Simulation summary

Calculations on a N_C-Nᵢ pair in 4H-silicon carbide (at the k site of C, total magnetic moment 0 μ_B for q = +2 and 1 μ_B for q = +1) with DFT-r2SCAN (remark: the pair isn't bound at some charges; such energies were too low in their lab check) yield a vertical emission energy for radiative electron capture at charge state +2 of 2.09 eV and a vertical valence-band-to-defect transition energy, initial charge +2 of 0.52 eV.
With LAK on r²SCAN geometries, we obtain for a Ga atom (bonded to 4 O; to 6 O without the defect; 2.04 Å from the defect) at an O vacancy (charge +2; the missing O was bonded to 2 In and 1 Ga; nearest metals Ga at 2.0 Å, In at 2.5 Å, In at 3.0 Å, In at 3.2 Å and Ga at 3.4 Å) in amorphous indium gallium oxide with an atomic In:Ga ratio of 3:1 (remark: such values missed their lab check; a learned potential made the glass; includes a lasting rearrangement of the glass; the sign means little, as η is near 1) a gallium-71 quadrupolar coupling C_Q of -18.8 MHz.
Calculations on Zr substituting for one Nb atom at a depth of 1.2 Å in Si-terminated NbSi₂(101̄2) with RPBE on rescaled rev-vdW-DF2 geometries (remark: the same calculation in rev-vdW-DF2 missed its lab check on pure metals) yield a substitutional formation energy E_form (Zr supplied by solid zirconium, Nb removed to solid niobium) of -0.22 eV and a segregation energy relative to the equivalent site 4.1 Å below the surface (negative if this site is favored) of -0.45 eV.
Calculations on the point defect W_Zn in MgZn₇Se₈ (space group F4̄3m, #216) (ordered alloy, Wyckoff position 4b, coordinated by 4 Se at an average distance of 2.47 Å) with DD-RSH-CAM (remark: spin-orbit coupling matters here, and is left out; less sure for a partly filled d or f shell) yield a (+1/+2) double donor level above the valence band of 1.50 eV, a (+1/+2) double donor level below the conduction band of 1.70 eV, a (0/+1) donor level above the valence band of 2.16 eV, a (0/+1) donor level below the conduction band of 1.04 eV, a (−1/0) acceptor level above the valence band of 3.07 eV and a (−1/0) acceptor level below the conduction band of 0.13 eV.
Calculations on N on O's site (1.5 Å into the monoclinic HfO2(010) from the electrode's outer plane; nearest its centre are N at 0.0 Å, Ti at 1.8 Å and Ti at 2.0 Å) in a stack of m-HfO₂(010) with TiN(001) top and bottom electrodes and 7.5 additional O atoms per nm² with PBEsol on r²SCAN geometries (remark: atoms' shifts narrowly missed their lab check; one small model of the interface; includes a wider rearrangement of the stack) yield an initial-state Ti 2p binding energy shift due to the defect, for a single atom 1.8 Å from the defect centre of -1.36 eV, an initial-state Ti 2p binding energy shift due to the defect, for a single atom 2.0 Å from the defect centre of -0.47 eV, an initial-state Hf 4f binding energy shift due to the defect, for a single atom 2.1 Å from the defect centre of -0.01 eV, an initial-state N 1s binding energy shift due to the defect, for a single atom 2.6 Å from the defect centre of -0.05 eV, an initial-state O 1s binding energy shift due to the defect, for a single atom 2.6 Å from the defect centre of -0.08 eV and an initial-state O 1s binding energy shift due to the defect, for a single atom 2.7 Å from the defect centre of 0.01 eV.
With RPBE, we obtain for Sb_5 on clean TiC(100) (most stable structure located, not reacted with the substrate) (remark: the same calculation in r2SCAN+rVV10 missed its lab check) an average adatom–adatom binding energy per atom of the cluster, isolated-adatom reference (positive = attractive) of 0.49 eV, a ΔE for detaching one adatom to infinite separation on the surface of 0.32 eV, a binding energy per atom relative to free atoms (positive = bound) of 2.51 eV and a dissociation energy into adsorbed 3-atom and 2-atom clusters of -0.01 eV.
Calculations on an adlayer of OH on Ir(100) (1.19 nm² cell) with rev-vdW-DF2 (remark: lies above a mixture of thinner and denser layers in rev-vdW-DF2) yield a work function Φ at 3.4 nm⁻² of 5.22 eV, a layer-averaged Bader charge of the adsorbates at a surface density of 3.4 nm⁻² of -0.41 e, a work function Φ at 8.4 nm⁻² of 4.54 eV, a layer-averaged Bader charge of the adsorbates at a surface density of 8.4 nm⁻² of -0.42 e, a work function Φ at 10.1 nm⁻² of 4.42 eV and a layer-averaged Bader charge of the adsorbates at a surface density of 10.1 nm⁻² of -0.42 e.
With LAK on r²SCAN geometries, we obtain for an O atom (bonded to 2 Ga and 2 Zn at 1.84 to 2.10 Å) in amorphous gallium zinc oxide with an atomic Ga:Zn ratio of 5:1 (defect-free quenched configuration #3) (remark: such values missed their lab check; a learned potential made the glass; the sign means little, as η is near 1) a NQCC C_Q for ¹⁷O of -3.27 MHz.